Computed values

Compound  Symmetry  Case  Method  ¹⁴N isotropic hyperfine coupling constant [MHz]  ¹⁴N anisotropic hyperfine constant b (A∥ = a + 2b) [MHz]  CQ(¹⁴N) [MHz]  η  Voronoi spin population of the atom [electrons]  Local s-channel spin population (PAW-sphere projection) [electrons]
beta-Si3N4  No. 176  (Al_Si + V_N) complex, charge -1, spin 1/2, on the N site with 3 Si at a mean 1.73 Å, about Cs symmetry, nucleus: N with 3 Si at 1.74 to 1.78 Å, 1.78 Å from the atom with the most spin  HSE  9.83  0.82  -2.44  0.05  0.015  0.003